Simulation summary

With PBEsol, we obtain for MnFeCo2Ni4 (Pmm2) (+2.25% (001) biaxial strain, out-of-plane dimension fixed) a net spin moment of 1.39 μB/atom.